Calculations on HfZr3O8 (P-4m2) with PBE yield a theoretical smallest direct gap of 4.160 eV.